First-principles data

| formula | symmetry | system | functional | result |
|---|---|---|---|---|
| LaYNi2O7 | Imma | - | r²SCAN+U | bulk elastic modulus 191 GPa |
| Be5Sb2SiTe4 | P-4m2 | temperature: 300 | r²SCAN+rVV10 | c-axis phonon thermal conductivity κ_ph at T = 300 K (Boltzmann transport equation, r²SCAN meta-GGA) 36.23 W/m-K; increase in lattice thermal conductivity on isotopic purification at 300 K (dispersion-corrected r2SCAN) 47.6 % |
| MgNiB8O14 | Amm2 | - | r²SCAN+U | largest atomic magnetic moment 1.72 Bohr magnetons; volume magnetization μ_0M 0.00 T; min(E_non-FM) − E_FM -2 meV per magnetic atom |
| LuPtSn | F-43m | - | DFT (LDA) | magnetization M 0.00 μB per atom |